First-principles data

When LiFeHfZrO6 in R3 is calculated with HSE06, the magnetic moment is 0.50 μB per atom.

When CdLa2MnO6 in R3 (R3 ordering, 71% unlike pairs) is calculated with r2SCAN+rVV10, the magnetic moment is 0.30 μB per atom.

We ran HSE06 on FePO in P2_1/c and found that its magnetic moment is 0.33 μB per atom.

We ran PBEsol on ordered MnAl0.5In0.5 in P4/mmm and found that its magnetic moment is 1.26 μB per atom.

We ran PBEsol on VMo2S4 in C2/m and found that its magnetic moment is 0.23 μB per atom.

When Mn2CuGe in P4/mmm (spins parallel) is calculated with SCAN+rVV10, the magnetic moment is 1.52 μB per atom.

We ran PBEsol+SOC on ScNbMnFe in P4_2/mmc ((001)-plane biaxial strain: +3%) and found that its magnetic moment is 0.14 μB per atom.

We ran r2SCAN on NbCo3 in Fm-3m (at the lattice parameters of NbCu3) and found that its magnetic moment is 1.20 μB per atom. Experimentally, unstrained NbCo3 (C15, Fd-3m) has a saturation moment per atom of 0.128 μB.

We ran LDA on WTaCo8Al2 in P3m1 and found that its magnetic moment is 0.15 μB per atom.

When TiAlO3 in R3m is calculated with LDA, the magnetic moment is 0.20 μB per atom.

When CoPd4Ga5 in P4/mmm (at the lattice parameters of CoPd4Al5) is calculated with MS-B86bl, the magnetic moment is 0.09 μB per atom.

When ordered Hf2Fe2AuRhAl0.5In1.5 in Fmm2 is calculated with HSE06, the magnetic moment is 0.73 μB per atom.

When Ba2Al3FeO8 in P3 is calculated with PBEsol, the magnetic moment is 0.36 μB per atom.

We ran PBEsol+U+SOC on GdInS2 in R-3m and found that its magnetic moment is 1.74 μB per atom.

We ran r2SCAN on Rb2IrCl2Br4 in I4/mmm (on the lattice of Cs2IrCl2Br4) and found that its magnetic moment is 0.11 μB per atom.

We ran r2SCAN+rVV10 on Nb4W2CoNi in R-3m ((0001)-plane biaxial strain: +1%) and found that its magnetic moment is 0.34 μB per atom.